## orthorhombic NiGe [Pnma], dilute Ga solute
r2SCAN results
remark: it replaces Ge; with a chemical potential of -0.23 eV for the replaced atom
solution energy referenced to the solute's elemental chemical potential: -0.46 eV

## Ho0.5Gd1.5Ti2O7 [Fd-3m], random solid solution
r2SCAN results
remark: The cell didn't keep the structure that is given, since the atoms of one kind of site moved 0.09 Å together, so its values are those of a distorted form
average Gd–O bond length: 2.43 Å
average Ho–O bond length: 2.41 Å

## trigonal Se [P3121], substitutional F dopant (FSe), optimal growth conditions for forming the defect
r2SCAN+rVV10 with HSE06 band edges results
defect formation energy ΔH_D,q (q = +1, E_F = E_V): 0.87 eV
defect formation energy ΔH_D,q (q = 0, E_F = E_V): 1.10 eV
defect formation energy ΔH_D,q (q = -1, E_F = E_V): 1.89 eV

## alpha′-Ag3In (111) surface, Ag3In-terminated, with Ag3In beneath
r2SCAN results
half the trace of the surface stress tensor (tensile positive): 2.0 N/m

## diamond (C), Be-vacancy complex (VC–BeC)
HSE06 results
remark: Be_C–v_C(-3) may not be converged; shallow levels aren't counted
lowest stable q: -3 e

## In2GaF5 [C2/c], Mg on Ga's site
r2SCAN+rVV10 with HSE06 band edges results
remark: further charges may be stable
number of unpaired electrons in the 0 charge state: 1
number of unpaired electrons in the -1 charge state: 0.00

## rock-salt MgO, Ti–B complex (TiMg–BMg)
HSE06 results
remark: B_Mg–Ti_Mg(-2) has rearranged away from the named sites; the host may rearrange around B_Mg–Ti_Mg(-2); some electrons of B_Mg–Ti_Mg(-2) may be the host's own; B_Mg–Ti_Mg can rearrange into a lower defect
ε(-1/-2) − E_v: 5.84 eV
E_c − ε(-1/-2): 0.70 eV

## HfRuP [P-62m], (11-21) surface, ending in 2 P over 2 Hf
r2SCAN results
work function: 3.92 eV

## BaAsSe3 [P21/c], F at the Se position (FSe), atomic position 4e: 0.13, 0.19, 0.95
HSE06 results
ε(+1/-1) − E_v: 1.03 eV
E_c − ε(+1/-1): 1.39 eV

## LiCa7Ge3H3 [Pnma], H vacancy, site 4c at 0.25 0.25 0.04
r2SCAN with HSE06 band edges results
emission FWHM at 300 K for electron capture in charge state +1: 0.30 eV

## Fe2C (010) surface [Pnnm], Fe-terminated, with C beneath
r2SCAN results
half the trace of the surface stress tensor (tensile positive): 2.0 N/m

## Bi3GeS6 (010) surface [Cmc21], Ge-terminated, with S beneath and, on the other side, terminated by 3 Bi, with S beneath
r2SCAN+rVV10 results
mean E_surf: 0.27 J m⁻²
average isotropic surface stress (positive = tensile): 0.3 N/m

## Sr5Al2Sb6 [Pnma], O at the Sb position (OSb), Wyckoff position 8d at (0.17, 0.56, 0.17), chemical potential limit that minimizes the defect formation energy
r2SCAN+rVV10 with HSE06 band edges results
remark: further charges may be stable
defect formation energy ΔH_D,q (q = +1, E_F = E_V): 1.74 eV
defect formation energy ΔH_D,q (q = -1, E_F = E_V): 3.34 eV
defect formation energy ΔH_D,q (q = -2, E_F = E_V): 4.79 eV
defect formation energy ΔH_D,q (q = -3, E_F = E_V): 6.01 eV

## Ba2SrTeO6 (01-12) surface [R-3], terminated by 2 O, with SrTe beneath, from the bulk band edges
HSE06 results
valence band maximum below the vacuum level: 5.93 eV

## Y3CoAlS7 [P63], (10-10) surface, ending in S over S and Y, from the bulk band edges
r2SCAN results
EA: 5.05 eV

## ScVPt2Sn2 (011) surface [Pmn21], Sn-terminated, with ScPtSn beneath, from the bulk band edges
r2SCAN results
valence band maximum below the vacuum level: 4.16 eV